Simulation summary

| Formula | Space group | Case | Functional | Remark | Result |
|---|---|---|---|---|---|
| TaW2S4Se2 | Cm | neutral missing selenium atom (next to 1 Ta and 2 W), cell size N_atoms = 27 | r2SCAN+D3(BJ) | - | density of states within about 0.4 eV of the Fermi level 0.380 states/eV per atom |
| K5HBr4 | I4/mmm | Rb substituting for K (next to 6 Br), 1 in 15 | r²SCAN | - | substitution energy 0.07 eV |
| CdSn4Se5 | I4/m | (100) surface, 9.3 Å film | HSE | doubtful: it includes the strain energy of another functional's geometry | surface energy 0.18 J/m² |
| Cd4HgSeTe4 | Cm | Ga substituting for Cd (site 4 of 4), 1 in 12 | MS-PBEl | - | calculated gap between filled and empty levels 0.000 eV |